DFT results

r²SCAN on r²SCAN+rVV10 geometries predicts that a surface O atom (bonded to H and Zr, and to C of the adsorbate; donating an H bond to O; 0.5 Å above the adsorbate-free surface's top heavy atom) beside intact adsorbed acetone on hydroxylated monoclinic ZrO2(-111), with 4.5 bridging OH per nm² (coverage 0.75 per nm²) (remark: a bond of the surface opens) has an initial-state Bader charge of O (no core hole) of -1.25 e and an O Bader charge (core-hole state, incl. hole charge) of -0.82 e.
r²SCAN on r²SCAN+rVV10 geometries gives a surface O atom (bonded to Si, and to Ti of the adsorbate; 0.5 Å below the adsorbate-free surface's top heavy atom; one of 2 alike) beside the adsorbed product of the step O-H* + O-TiI3* → (O)2TiI2* + HI (earlier: TiI4 binds at O-H and loses I as HI) on amorphous SiO2 with 4.1 OH per nm² (coverage 0.69 per nm²) (remark: one small patch, and a learned potential made the glass; the surface is metastable, as it has a lower form; the product may have lower forms) an initial-state Bader charge of O (no core hole) of -1.34 e and an O Bader charge (core-hole state, incl. hole charge) of -0.80 e.
r2SCAN meta-GGA predicts that Y at the Al position neighboring O at the N position (Y_Al–O_N) in w-aluminum nitride (charge +1, atom: O with 3 Al at 1.89 to 1.92 Å and 1 Y at 2.19 Å, part of the defect) has a ground-state partial charge on oxygen from Bader analysis of -1.68 e.
r2SCAN meta-GGA gives an O-site vacancy neighboring Y at the Hf position (V_O–Y_Hf) in hafnon (hafnium orthosilicate) (charge -1, atom: O with 1 Si at 1.61 Å, 1 Hf at 2.18 Å and 1 Y at 2.24 Å, 2.2 Å from the defect) a ground-state partial charge on oxygen from Bader analysis of -1.50 e and an O Bader charge variation ΔQ with respect to the perfect lattice of -0.02 e.
r²SCAN on r²SCAN+rVV10 geometries predicts that a surface O atom (bonded to H and 2 Hf; accepting an H bond from O, donating an H bond to O; 0.4 Å below the adsorbate-free surface's top heavy atom) beside reacted hexafluoroacetylacetone (enol) (split into C5HF6O2 (on Hf) and H (on O)) on aminated (001)-oriented monoclinic HfO₂ with surface densities of 3.8 nm⁻² for bridging NH₂ and 3.8 nm⁻² for bridging OH (adsorption density 0.95 nm⁻²) (remark: the surface is metastable, as it has a lower form; other products may be lower) has an initial-state Bader charge of O (no core hole) of -1.36 e and an O Bader charge (core-hole state, incl. hole charge) of -0.85 e.
r²SCAN on r²SCAN+rVV10 geometries predicts that a surface O atom (bonded to 2 Ta, and to Al of the adsorbate; 1.9 Å below the adsorbate-free surface's top heavy atom) beside the adsorbed product of the step O-H* + AlMe2Cl → O-AlMeCl* + CH4 on amorphous Ta2O5 with 4.7 OH per nm² (coverage 0.79 per nm²) (remark: one small patch, and a learned potential made the glass; the surface is metastable, as it has a lower form; the product may have lower forms) has an initial-state Bader charge of O (no core hole) of -1.34 e and an O Bader charge (core-hole state, incl. hole charge) of -0.81 e.
r²SCAN on r²SCAN+rVV10 geometries gives a surface O atom (bonded to 3 La, and to Hf of the adsorbate; 0.4 Å above the adsorbate-free surface's top heavy atom) beside intact adsorbed HfCl4 on hexagonal La₂O₃ with a bare (0001) surface (adsorption density 0.83 nm⁻²) an initial-state Bader charge of O (no core hole) of -1.29 e.
r²SCAN on r²SCAN+rVV10 geometries gives a surface O atom (bonded to H and 2 Al, and to Ta of the adsorbate; donating 2 H bonds to O; level with the adsorbate-free surface's top heavy atom) beside the adsorbed product of the step O-H* + O-TaCl4* → (O)2TaCl3* + HCl (earlier: TaCl5 binds at O-H and loses Cl as HCl) on hydroxylated α-Al₂O₃(0001) surface with 15.3 bridging OH groups per nm² (adsorption density 0.73 nm⁻²) (remark: the product may have lower forms) an initial-state Bader charge of O (no core hole) of -1.48 e and an O Bader charge (core-hole state, incl. hole charge) of -0.93 e.
r²SCAN on r²SCAN+rVV10 geometries gives an O atom (in O4Ru; bonded to Ru, and to Ga of the surface) of reacted RuO4 (split into O3Ru (on Ga and N) and O (on Ga)) on pristine GaN (101̄0) facet (adsorption density 1.01 nm⁻²) (remark: other products may be lower) an initial-state Bader charge of O (no core hole) of -0.89 e.
r2SCAN meta-GGA predicts that Zr at the Sc position neighboring N at the O position (Zr_Sc–N_O) in cubic scandia (Ia3̄, No. 206) (charge state 0, at the Sc site coordinated by 6 O at 2.08–2.16 Å) has a net Bader charge of one oxygen atom located 3.1 Å from the centre of the defect of -1.38 e, a net Bader charge of one oxygen atom located 3.3 Å from the centre of the defect of -1.38 e, a net Bader charge of one scandium atom located 3.3 Å from the centre of the defect of 2.07 e, a net Bader charge of one oxygen atom located 3.4 Å from the centre of the defect of -1.38 e, a net Bader charge of one oxygen atom located 3.5 Å from the centre of the defect of -1.38 e and a net Bader charge of one oxygen atom located 4.2 Å from the centre of the defect of -1.38 e.
r2SCAN meta-GGA gives La at the Zr position neighboring F at the O position (La_Zr–F_O) in zircon-type ZrSiO₄ (in the q = 0 charge state) a net Bader charge of one oxygen atom located 2.3 Å from the centre of the defect of -1.50 e, a mean Bader charge on 2 O atoms at 2.5 Å from the defect centre of -1.50 e, a mean Bader charge on 2 O atoms at 2.6 Å from the defect centre of -1.49 e, a net Bader charge of one silicon atom located 2.8 Å from the centre of the defect of 3.19 e, a net Bader charge of one zirconium atom located 3.0 Å from the centre of the defect of 2.75 e and a mean Bader charge on 2 O atoms at 3.3 Å from the defect centre of -1.49 e.
r²SCAN on r²SCAN+rVV10 geometries predicts that an O atom (in C3H6O; bonded to C, and to Ti of the surface; accepting an H bond from O) of reacted acetone (turned into C3H7O2 (with OH from the slab, on Ti)) on hydroxyl-covered anatase TiO₂(001) with a terminal OH density of 4.7 × 10¹⁴ cm⁻² (adsorption density 0.78 nm⁻²) (remark: the real surface's full reconstruction is left out; other products may be lower) has an initial-state Bader charge of O (no core hole) of -1.15 e, an O Bader charge (core-hole state, incl. hole charge) of -0.71 e and a Bader electrons gained by the adsorbate upon core-hole creation (overestimates the charge transfer) of 0.42.
r2SCAN meta-GGA predicts that N at the O position neighboring Hf at the In position (N_O–Hf_In) in bixbyite indium(III) oxide (Ia3̄, No. 206) (charge state 0, at the In site coordinated by 6 O at 2.13–2.23 Å) has a net Bader charge of one oxygen atom located 3.2 Å from the centre of the defect of -1.29 e, a net Bader charge of one oxygen atom located 3.4 Å from the centre of the defect of -1.28 e, a net Bader charge of one indium atom located 3.5 Å from the centre of the defect of 1.93 e, a mean Bader charge on 2 O atoms at 3.6 Å from the defect centre of -1.29 e, a net Bader charge of one indium atom located 3.8 Å from the centre of the defect of 1.93 e and a net Bader charge of one oxygen atom located 4.4 Å from the centre of the defect of -1.29 e.
r2SCAN meta-GGA predicts that Li at the Mg position neighboring Al at the Mg position (Li_Mg–Al_Mg) in magnesia (Fm3̄m, No. 225) (in the q = 0 charge state) has a mean Bader charge on 2 O atoms at 1.4 Å from the defect centre of -1.67 e, a mean Bader charge on 2 O atoms at 2.5 Å from the defect centre of -1.68 e, a mean Bader charge on 2 O atoms at 2.6 Å from the defect centre of -1.66 e, a net Bader charge of one oxygen atom located 3.2 Å from the centre of the defect of -1.68 e, a mean Bader charge on 3 O atoms at 3.3 Å from the defect centre of -1.67 e and a mean Bader charge on 3 Mg atoms at 3.9 Å from the defect centre of 1.67 e.
r2SCAN meta-GGA predicts that the O self-interstitial neighboring Hf at the Ga position (Oᵢ–Hf_Ga) in monoclinic gallium(III) oxide (defect charge +1, 6-fold Ga site (Ga–O 1.94–2.07 Å) and 3-fold O site (O–Ga 1.84–1.94 Å)) has a net Bader charge of one oxygen atom located 1.1 Å from the centre of the defect of -0.67 e, a net Bader charge of one oxygen atom located 1.5 Å from the centre of the defect of -0.79 e, a mean Bader charge on 2 O atoms at 2.2 Å from the defect centre of -1.31 e, a mean Bader charge on 2 O atoms at 2.6 Å from the defect centre of -1.31 e, a net Bader charge of one gallium atom located 2.6 Å from the centre of the defect of 1.96 e and a net Bader charge of one gallium atom located 2.8 Å from the centre of the defect of 1.92 e.
r2SCAN meta-GGA gives a H interstitial neighboring N at the O position (Hᵢ–N_O) in alpha-stannous oxide (charge 0, atom: O with 4 Sn at 2.10 to 2.26 Å, 4.0 Å from the defect) a ground-state partial charge on oxygen from Bader analysis of -1.31 e and an O Bader charge variation ΔQ with respect to the perfect lattice of 0.01 e.
r2SCAN meta-GGA predicts that Al on Zr's site next to W on Hf's site in HfZrO4 (Pc) (polar orthorhombic phase, Hf and Zr in alternate (001) planes, charge +1) has a net Bader charge of one oxygen atom located 1.3 Å from the centre of the defect of -1.15 e, a net Bader charge of one oxygen atom located 1.7 Å from the centre of the defect of -1.41 e, a net Bader charge of one oxygen atom located 2.2 Å from the centre of the defect of -1.23 e, an average Bader charge of 2 O atoms 2.5 Å from the defect center (lower-valued of 2 types at that distance) of -1.42 e, a Bader charge on a single O atom at 2.5 Å from the defect centre, the higher of 2 distinct values there of -1.16 e and a net Bader charge of one oxygen atom located 2.8 Å from the centre of the defect of -1.29 e.
r²SCAN on r²SCAN+rVV10 geometries predicts that a surface O atom (bonded to H and Zn, and to C of the adsorbate; donating an H bond to O; 0.7 Å above the adsorbate-free surface's top heavy atom) beside intact adsorbed C2H4 on hydroxylated wurtzite ZnO(0001), with 5.6 bridging OH per nm² (coverage 0.92 per nm²) (remark: the slab has an unscreened polarization field; a bond of the surface opens) has an initial-state Bader charge of O (no core hole) of -1.24 e and an O Bader charge (core-hole state, incl. hole charge) of -0.75 e.
r2SCAN meta-GGA gives a H interstitial neighboring Al at the Ti position (Hᵢ–Al_Ti) in tetragonal STO (I4/mcm, No. 140) (in the q = 0 charge state) a net Bader charge of one oxygen atom located 3.1 Å from the centre of the defect of -1.32 e, a net Bader charge of one titanium atom located 3.2 Å from the centre of the defect of 2.26 e, a mean Bader charge on 2 O atoms at 3.6 Å from the defect centre of -1.31 e, a net Bader charge of one oxygen atom located 3.8 Å from the centre of the defect of -1.29 e, a net Bader charge of one strontium atom located 4.2 Å from the centre of the defect of 1.62 e and a net Bader charge of one oxygen atom located 4.9 Å from the centre of the defect of -1.27 e.
r²SCAN on r²SCAN+rVV10 geometries predicts that an O atom (in a molecule with no bond to the surface; bonded to C; accepting an H bond from N, accepting an H bond from O) of intact adsorbed 2,2,6,6-tetramethyl-3,5-heptanedione (enol) on β-Si3N4(0001) with 6.0 NH2 and 6.0 NH per nm² (coverage 0.67 per nm²) (remark: less sure, as electrons probably drifted into a level that the hole pulls down) has an O Bader charge (core-hole state, incl. hole charge) of -0.71 e and a Bader electrons gained by the adsorbate upon core-hole creation (overestimates the charge transfer) of 0.08.
r2SCAN meta-GGA predicts that an O atom (bonded to 2 Zr at 1.91 to 2.05 Å with an angle of 139°; 1.6 Å from the defect's centre; 2.6 Å into the monoclinic ZrO2(010) from the electrode's outer plane) at an O vacancy (4.2 Å into the monoclinic ZrO2(010) from the electrode's outer plane) in a stack of monoclinic ZrO2(010) between TiN(001) electrodes with 5.5 more O per nm² (remark: one small model of the interface) has a ground-state atoms-in-molecules (AIM) charge on O of -1.28 e and an electron gain Δn at the core-hole site (bands within ~1 eV of EF) of 0.00.
r2SCAN meta-GGA predicts that Zn at the Ga position neighboring O at the P position (Zn_Ga–O_P) in zinc blende gallium(III) phosphide (charge 0, atom: O with 3 Ga at 2.01 Å, part of the defect) has a ground-state partial charge on oxygen from Bader analysis of -1.17 e.
r2SCAN meta-GGA predicts that an added oxygen atom in amorphous Ta₃₆Si₁₄N₅₀ (individual cell, minimum-energy site, local environment: Ta at 2.09, 2.23, 2.26, 2.42 Å) (remark: a most stable site has a host atom moved to another place, and a lower one may have been missed; a learned potential made the glass) has a net Bader charge of the oxygen atom of -1.32 e, an approximate partial volume of O of 1.4 Å^3 and a maximum host-atom displacement d_max (found for nitrogen) of 2.59 Å.
r²SCAN on r²SCAN+rVV10 geometries predicts that an O atom (in C3NiO3; bonded to C) of the adsorbed product of the step Ni(CO)4 → Ni(CO)3* + CO* on bare W(110) (coverage 0.88 per nm²) (remark: the product may have lower forms) has an initial-state Bader charge of O (no core hole) of -1.12 e.